Computed values

With DFT-r2SCAN, we obtain for the P-on-Si substitutional center near the interface of SiO$_{2}$ with the polar basal planes of 4H-SiC (site bound to 4 C in 4H-SiC, 1.4 Å from interface 2, where its (000$\bar{1}$) carbon face meets SiO$_{2}$) (remark: one site in one model; shallow levels aren't counted) an equilibrium defect charge for any Fermi-level position in the band gap of 4H-SiC of 1 e. With r2SCAN+rVV10//rev-vdW-DF2, we obtain for the reaction CH2C(O)CHC(CH2)O* → CH2C(O)CHC(CH)O* + H* on Ir(100) (remark: the same calculation in rev-vdW-DF2 missed its lab check) a transition-state energy relative to the adsorbed reactant of 0.63 eV. Calculations on a Cu$_\text{Ni}$ center in Ni$_{2}$Si (Pnma, #62) (most stable of the symmetry-inequivalent sites, chemical-potential limits from the pure elements or the onset of spontaneous vacancies, other compounds neglected) with PBEsol on r2SCAN geometries (remark: not checked against measurements) yield a defect formation energy of dissolved Cu, Ni-rich chemical potentials, bulk Cu reference of 0.81 eV and a defect formation energy of dissolved Cu, Si-rich chemical potentials, bulk Cu reference of -0.13 eV. With HSE06 (relaxed in HSE06) + transition-state theory with r2SCAN prefactors, we obtain for interstitial H in non-crystalline In-Ga oxide of metal ratio In:Ga = 1:1 (180-atom model no. 2) (remark: a learned potential made the glass; the activation energy is too high, to judge by measurements) a defect diffusivity at 100 °C in charge state +1, as log10(D in cm²/s) of -18.3. Calculations on an P-for-Si substitution at the (Si2O)≡Si• dangling-bond site near HfSiO$_{4}$ on Si(001) (in the silicon, 0.7 Å away from interface 1 with HfSiO$_{4}$, top (001) face) with HISS (remark: one site in one model; one charge is only metastable; the same calculation in HSE06 missed its lab check) yield a thermodynamic transition level ε(0/-1) relative to the Si valence band maximum of 2.07 eV, a thermodynamic transition level ε(0/-2) relative to the Si valence band maximum of 1.82 eV and a thermodynamic transition level ε(-1/-2) relative to the Si valence band maximum of 1.56 eV. Calculations on a Zn atom (bonded to 5 O; 2.45 Å from the defect) at interstitial H (charge -1; as a hydroxyl; nearest metals Zn at 2.5 Å, In at 2.5 Å, In at 2.7 Å, In at 2.8 Å and In at 3.0 Å) in amorphous In-Ga-Zn-O (In:Ga:Zn = 4:1:1) with DFT-r2SCAN (remark: not checked against measurements; a learned potential made the glass; metals trap two of the electrons, and in HSE06 such forms are almost never as stable as charge +1; includes a lasting rearrangement of the glass; without the cell's charged background, about 0.2 eV higher per unit of positive charge; with the core hole its sign may differ) yield an initial-state chemical shift of the Zn 1s binding energy from its mean in the defect-free film of 0.19 eV and an initial-state zinc 1s core-electron binding energy minus that of the same atom without the defect of 0.44 eV. Calculations on the Ge$_\text{Al}$–Ca$_\text{Al}$ pair in sapphire (Al$_{2}$O$_{3}$) (charge-state-specific ground-state geometry) with DFT-r2SCAN (remark: not checked against measurements) yield a relaxation volume at charge +1, Fermi level at the top of the valence band of 13.7 Å³ and a relaxation volume in charge state +1 with the Fermi level at the conduction band minimum of 21.6 Å³. With DFT-r2SCAN, we obtain for 3C-SiC (F-43m) with Mg on 6.25% of the C sites (3.0×10²¹ cm⁻³) (periodic array of neutral dopants, at the undoped r2SCAN lattice, a competing form, site symmetry 3m) (remark: not checked against measurements) a relative energy ΔE with respect to the lowest-energy configuration of site symmetry 3m of 0.20 eV, a mean Mg nearest-neighbour bond length of 2.368 Å, a shortest bond length around Mg of 2.243 Å, a maximum Mg–ligand bond length of 2.410 Å, a displacement of the Mg atom from its ideal lattice site of 0.67 Å and a mag. moment/dopant of 2 μB. With transition-state theory on rev-vdW-DF2//r2SCAN+rVV10, we obtain for the etch step (*Ge)(*GeH)2Ge• + CH3F(g) → (*Ge)(*GeH)2GeF + CH3(g) (the dangling bond taking F from CH3F) on Ge(110), with one H on each top Ge atom (1.36 nm² cell) (remark: r2SCAN+rVV10 missed its lab check on barriers; semilocal DFT tends to lower or remove radicals' barriers) a base-10 logarithm of the reaction rate in s⁻¹ per unoccupied site, starting from the gaseous reactant at 1 Torr and 25 °C of -8.1, a base-10 logarithm of the reaction rate in s⁻¹ per unoccupied site, starting from the gaseous reactant at 1 Torr and 250 °C of -2.9, a base-10 logarithm of the reaction rate in s⁻¹ per unoccupied site, starting from the gaseous reactant at 1 Torr and 600 °C of 0.1, a decadic logarithm of the barrier-crossing rate constant in s⁻¹ from the adsorbed state at 25 °C of -1.4 and a decadic logarithm of the barrier-crossing rate constant in s⁻¹ from the adsorbed state at 250 °C of 4.5. Calculations on the surface reaction CH$_{2}$CH* → CH$_{2}$* + CH* on the Si termination of HfSi(210) indexed with b < c < a with r2SCAN+rVV10//rev-vdW-DF2 (remark: not checked against measurements) yield an energy of reaction with all species adsorbed separately of -0.07 eV. Calculations on ScF$_{2}$(H$_{2}$O)–OSc(OH)$_{2}$(H$_{2}$O) in aqueous solution (reactant state, dash marks the bond to be attacked) with B3LYP-D4/C-PCM yield a Sc–O distance to the leaving group of 2.050 Å. Calculations on the Si$_\text{Ga}$–Ca$_\text{Ga}$ pair in beta-Ga$_{2}$O$_{3}$ (charge +1, spin 1/2, on the Ga site with 4 O at a mean 1.84 Å and the Ga site with 6 O at a mean 2.00 Å, about C1 symmetry, nucleus: Ga with 4 O at 1.83 to 1.87 Å, 4.28 Å from the atom with the most spin) with DD-PBE0 on HSE06 geometries yield a ⁶⁹Ga quadrupole coupling constant of 17.9 MHz and a spin-up minus spin-down electron count in the atom's Voronoi cell of 0.001 electrons. With RPBE//rev-vdW-DF2, we obtain for SiF$_{2}$CH$_{3}$ on Si/Ti-terminated Ti$_{5}$Si$_{3}$(0001) (remark: the same calculation in rev-vdW-DF2 missed its lab check; the program warned about an electronic state) a formation energy w.r.t. CH$_{4}$(g) + SiH$_{4}$(g) + HF(g) + H$_{2}$(g) of -2.95 eV. With r2SCAN+rVV10, we obtain for NH2 adsorbed on fluorinated bixbyite In2O3(111), with 10.1 F per nm² (coverage 0.56 per nm², intact) (remark: not checked against measurements; a self-trapped state could be lower; the gap nearly closes, so it's sensitive to the cell and method; one of several forms of this termination; a bond of the surface opens) an adsorption energy, defined as E(adsorbate/surface) − E(surface) − E(free adsorbate) of -1.28 eV. Calculations on the aqueous cleavage of the Si-Sb bond of SiH2(OH)-SbH2 (a cluster model of antimony-doped silicon) by F⁻ with NH4⁺ (3 additional explicit water molecules, 1 M preassociated etchant, associative pathway) with ωB97M-V/SMD//B3LYP-D4 (remark: this method missed its lab check) yield a complexation free energy at 25 °C (reactant complex minus separated reactants) of 22.5 kJ/mol, a free-energy difference at 25 °C (first intermediate, an adduct, minus separated reactants) of 18.8 kJ/mol, a G(INT2) − G(separated reactants) at 25 °C (bond broken, new group on the center) of 3.5 kJ/mol, a TS3 free energy referenced to the free reactants (H transfer, 25 °C) of 22.8 kJ/mol and a relative free energy of the product complex (PC) at 25 °C, with the sum of the isolated reactants set to zero of -49.6 kJ/mol. With DFT-r2SCAN, we obtain for an O atom (bonded to 1 In and 3 Zn at 1.96 to 2.18 Å) in amorphous InZnO_x (In/Zn = 1/2) (quenched, defect-free, sample ID 5) (remark: such values missed their lab check; a learned potential made the glass) a C_Q (e²qQ/h) of ¹⁷O of 3.13 MHz and an asymmetry parameter η of the electric field gradient tensor of 0.80. Calculations on the band of the antisymmetric C-H stretch of CH3 bonded to three Mo (one mode per cell) at the reacting site after the step OMe* → O* + CH3* (earlier: OMe is adsorbed alone) on bare molybdenum (110) substrate (supercell cross-section 1.1 nm²) with rev-vdW-DF2 (remark: the product may have lower forms) yield an average length of the bonds undergoing the stretching vibration of 1.136 Å. With DFT-r2SCAN, we obtain for a P$_\text{i}$ center in orthorhombic YF$_{3}$ (Pnma, #62) (remark: this charge state isn't settled) a minimum P–Y interatomic distance in charge state -5 of 2.67 Å. With rev-vdW-DF2, we obtain for the reaction Ti(CH3CH(CH3)O)* + H* → Ti* + CH3CH(CH3)OH* on Si/Ti-terminated C54-TiSi2(131) (axes a < b < c) (remark: this method missed its lab check; the saddle is only one stage's, and another may be higher; DFT didn't follow the whole path) an activation energy relative to the separately adsorbed reactants of 2.34 eV. With PBEsol on r2SCAN geometries, we obtain for interstitial In in NbSi2 (P6222) (remark: not checked against measurements; it pushes an atom of Si off its site) an E$_{sol}$(In) vs. bulk In of 4.83 eV. Calculations on O diffusion along the Σ5(310)[001] symmetric tilt GB in bcc Nb with RPBE (remark: the same calculation in r2SCAN missed its lab check) yield a segregation energy relative to the most stable site in bulk Nb (negative = favourable) of -0.25 eV. With DD-PBE0 on HSE06 geometries, we obtain for Hf on Y's site next to a vacancy of O in cubic Y2O3 (Ia-3) (charge 0, spin 1/2, on the Y site with 6 O at a mean 2.28 Å, about C1 symmetry, nucleus: Y with 5 O at 2.27 to 2.34 Å, 3.92 Å from the atom with the most spin) a spin-up minus spin-down electron count in the atom's Voronoi cell of 0.205 electrons. With r2SCAN+rVV10, we obtain for B3-type ZnS with Mg at 4.17% cation-site occupancy (relaxed lattice parameters and positions (zero stress), one Zn$_{46}$Mg$_{2}$S$_{48}$ SQS, no configurational averaging) a mean q$_{B}$(Zn) of 0.97 e, a mean q$_{B}$(Mg) of 1.67 e and a mean q$_{B}$(S) of -0.99 e. Calculations on a Zn atom (bonded to 4 O at 1.88 to 2.03 Å) in amorphous Ga-Zn oxide (Ga:Zn = 2:1) (defect-free, quenched sample 6) with HSE06 on r2SCAN geometries (remark: such values missed their lab check; a learned potential made the glass) yield a ⁶⁷Zn quadrupolar coupling constant C_Q of -24.2 MHz.